First-principles data

DFT (r2SCAN) predicts that orthorhombic Pd2PtCd in Cmmm has a field gradient Vzz (Pt) of 6.19 ×10²¹ V/m² and a field gradient's asymmetry (Pt) of 0.45. r2SCAN with spin–orbit coupling gives hexagonal Al3BC in P63/mmc (remark: The undoped crystal's own electrons and holes change the coefficient by 10 μV/K or more up to 10¹⁸ per cm³ at 600 K and up to 10¹⁹ at 900 K, and the second set's often at heavier doping and lower temperature too. Those values hang on the gap, and on giving electrons and holes the same relaxation time. r2SCAN usually makes a gap too narrow. HSE06 gives these bands a gap of 0.99 eV) a undoped Seebeck coefficient (300 K) of -446 μV/K. DFT (r2SCAN) gives orthorhombic AgAuF3 in Pmmn a field gradient Vzz (Au) of -9.81 ×10²¹ V/m², a field gradient's asymmetry (Au) of 0.08, a quadrupole coupling size (Au) of 130 MHz and a highest NQR line (Au) of 64.9 MHz. r2SCAN with HSE06 band edges predicts that Co on Bi's site in BaBiSbO6 in P-31c (in equilibrium with the phases into which the crystal would decompose) (remark: further charges may be stable) has a formation energy with Fermi level at valence band top (charge +2) of 0.67 eV and a formation energy with Fermi level at valence band top (charge +1) of 0.30 eV. r2SCAN with HSE06 band edges predicts that the point defect O_i in trigonal BaGeTeO6 in P312 has a unpaired electrons (charge -2) of 0.00. r2SCAN with HSE06 band edges predicts that the point defect Cu_Hg in tetragonal Cu2HgO4 in I41/a (assuming phase equilibrium with the bulk decomposition products) has a formation energy with Fermi level in mid gap of 1.23 eV. DFT (r2SCAN) predicts that La2PtSn3 in Pmm2 has a field gradient Vzz (Pt) of 25.4 ×10²¹ V/m² and a field gradient's asymmetry (Pt) of 0.53. r2SCAN+rVV10 predicts that monoclinic Ba12PdAu5 in C2/m has a field gradient Vzz (Pd) of -0.35 ×10²¹ V/m², a field gradient's asymmetry (Pd) of 0.06, a quadrupole coupling size (Pd) of 5.62 MHz and a highest NQR line (Pd) of 1.68 MHz. r2SCAN+rVV10 with HSE06 band edges predicts that the NiSi2(111)/monolayer Bi2Se3 junction (remark: this method failed a lab check: a barrier's change between two contacts, against spectra) has an electron barrier of -0.931 eV. DFT (r2SCAN) gives orthorhombic MnAsSe in Pmn21 a Curie Weiss temperature of 527 K. DFT (r2SCAN) gives rhombohedral Mn2CrGeS6 in R3 a rms displacement along one axis at 298 K (Mn) of 0.085 Å, a rms displacement along one axis at 298 K (Cr) of 0.080 Å, a rms displacement along one axis at 298 K (Ge) of 0.099 Å and a rms displacement along one axis at 298 K (S) of 0.088 Å. r2SCAN with spin–orbit coupling gives tetragonal ZrCuSiAs in P4/nmm (remark: The undoped crystal's own electrons and holes change the coefficient by 10 μV/K or more up to 10²¹ per cm³ at 300 K, up to 10²¹ at 600 K and up to 10²¹ at 900 K, and the second set's often at heavier doping and lower temperature too. Those values, of which some even have their sign reversed, hang on the overlap, and on giving electrons and holes the same relaxation time. r2SCAN can close a real gap. HSE06 gives these bands no gap) a undoped Seebeck coefficient (a, 300 K) of -7 μV/K, a undoped Seebeck coefficient (c, 600 K) of -1 μV/K and a undoped Seebeck coefficient (c, 900 K) of -1 μV/K. DFT (r2SCAN) gives orthorhombic LaIrAl in Pnma a field gradient Vzz (Ir) of 19.8 ×10²¹ V/m² and a field gradient's asymmetry (Ir) of 0.06. r2SCAN shifted to the HSE06 gap gives orthorhombic La4FeSb2S10 in Pbcm a direct absorption at 589 nm of 9.3 per μm. r2SCAN+rVV10 predicts that rhombohedral PuNCl in R-3m has a cohesive energy of 5.24 eV/atom and a density of 8.24 g/cm³. r2SCAN with spin–orbit coupling gives monoclinic LuCrOS2 in C2/m a magnetic anisotropy constant of 0.027 MJ/m³ and a magnetic anisotropy energy of 0.013 meV per magnetic atom.